DFT results

At the MACE-MPA-0 (machine-learned potential) level, FeNiGe₂O₆ [R3̄] (remark: not the ground state) shows a lowest zone-center optical phonon frequency (negative if imaginary) of 146.1 cm^-1.

According to PET-OMat-S (machine-learned potential), rutile tin dioxide (-1.5% biaxial strain in the (001) plane) has a lowest zone-center optical phonon frequency (negative if imaginary) of 62.19 cm^-1.

According to PET-MAD-S 1.6 (machine-learned potential), GeBiGaSe4 [I-4m2] has a lowest zone-center optical phonon frequency (negative if imaginary) of -143.7 cm^-1.

According to PET-OMat-S (machine-learned potential), NbW₃Si₈ [Immm] has a lowest zone-center optical phonon frequency (negative if imaginary) of 145.6 cm^-1.